DFT results

formula	case	method	remark	ionisation energy (from the bulk band edge, face with the higher vacuum level) [eV]	ionisation energy (from the bulk band edge, face with the lower vacuum level) [eV]
substrate-free Hf₀.₅Zr₀.₅O₂ film 6 cation layers thick, cut parallel to the (100) plane of the antipolar Pbca crystal	indexed on a 10.0 × 5.2 × 5.1 Å cell, Hf and Zr in alternate planes, with 1 × (3 O replaced by 2 N) on each face per 27 Å² cell	one-shot HSE06 on r2SCAN+rVV10 orbitals and geometries	this method missed its lab check; the k-mesh can miss a band edge	8.26	6.91